tetragonal CoCaSb$_2$ in P4/nmm, no. 129, under 4 GPa by LDA => net spin moment 0.12 μ_B/atom
orthorhombic PtNiCo$_2$W$_2$Ti$_2$ in Cmmm, no. 65, biaxial ε$_∥$ = +0.5%, (001) plane by r²SCAN => volume per atom 13.5 Å³/atom
cubic SnTiSr$_2$O$_6$ in Fm$\bar{3}$m, no. 225 by GGA-PBEsol => calculated smallest direct gap 3.216 eV
tetragonal FeAl$_2$V in I$\bar{4}$m2, no. 119 by r²SCAN (remark: doubtful) => net spin moment 0.16 μ_B/atom